DFT results

1. Ti at the (20-21)[1-210] symmetric tilt grain boundary of hcp Ru, area per solute atom of 0.72 nm²: r2SCAN meta-GGA (remark: not checked against measurements; the host has moments that may be an artifact) free-surface segregation energy from a substitutional site in bulk Ru (negative if bound) (solute at its most stable site on either fracture surface) -0.55 eV